DFT results

Hf4Si4P2ICl (space group I4mm) by DFT-PBEsol => calculated Eg 0.00 eV